Computed values

Crystal  Case  Theory  Result
aqueous [Cu(C2O4)2]³⁻ ion  distorted T-shaped, singlet, ligand bound by 3 carboxyl O; ligand, in any protonation state: oxalate  B3LYP-D4/C-PCM with no outer waters  zero-point energy 131.4 kJ/mol; coordination number of Cu 3
[ReO3(O2)]- in aqueous media  roughly trigonal bipyramidal, singlet, ligand bound by 2 O; ligand, in any protonation state: peroxide  B3LYP-D4/C-PCM with no outer waters  zero-point energy 37.3 kJ/mol; coordination number of Re 5
C7H5N2 monoanion in an aqueous medium  singlet; ligand, in any protonation state: benzimidazole  B3LYP-D4/C-PCM with no outer waters  zero-point energy 276.9 kJ/mol
CO3²⁻(aq)  singlet; ligand, in any protonation state: carbonate  B3LYP-D4/C-PCM with no outer waters  zero-point energy 35.7 kJ/mol
[AgCl2]- in aqueous media  linear, spin multiplicity 1  B3LYP-D4/C-PCM with no outer waters  zero-point energy 4.2 kJ/mol; harmonic wavenumber of the symmetric stretch of the bonds to Ag 238 cm-1; coordination number of Ag 2